| crystal | case | method | remark | thermodynamic charge-state transition energy (+4/+2) measured from the valence band top of 4H-SiC [eV] |
|---|---|---|---|---|
| V_O decorated with 2 H near the interface between SiO2 and the (11-20) face of 4H-SiC | at a depth of 0.6 Å in amorphous SiO2 from interface 1 | r2SCAN | one site in one model; one charge is only metastable; the passivant doesn't stay bonded at the defect; a nearby site is lower; a lower state of another sort isn't counted; the same calculation in HSE06 missed its lab check | -1.77 |